When MnIr7 (Fm-3m) is calculated with PBEsol+DMFT (remark: not the ground state), the calculated energy band gap is 0.00 eV.

When alpha-AuO$_2$F$_6$ (at 2 GPa) is calculated with vdW-DF-C09, the calculated energy band gap is 0.36 eV.